A cadmium-on-aluminum substitution (CdAl) in B3 aluminum monophosphide (1 in 27) was studied in GGA-PBEsol (remark: doubtful), where its net spin magnetisation per cell equals 0.119 μB and its maximum site-projected spin moment equals 0.007 μB.